First-principles data

When a neutral Ca interstitial in Ca2MnBr6 (P-31m) (27-atom cell) is calculated with PBEsol+SOC, the total magnetic moment per cell is 13 μ_B, the largest atomic spin magnetic moment is 4.348 μ_B and the magnitude of the largest atomic orbital magnetic moment is 0.067 μ_B.
We ran hybrid DFT (HSE06) on Ge_Al in MnIr3Al2 (P-3m1) (1 in every 12 substituted) (remark: doubtful) and found that its total magnetic moment per cell is 27.35 μ_B.